| Formula | Space group | Case | Theory | Result |
|---|---|---|---|---|
| CaMgSc2Zn4 intermetallic | R-3m, no. 166 | (10-10) surface, film 6.8 angstroms in thickness | DFT (r2SCAN) | calculated band-gap energy 0.00 eV |
| potassium neptunium selenide (KNp2Se6) | Immm, no. 71 | - | GAM | near-Fermi-level density of states (DOS, window half-width ≈ 0.4 eV) 1.097 states/eV per atom; spin polarization P close to the Fermi level 90.03 %; largest atomic spin magnetic moment 3.634 Bohr magnetons |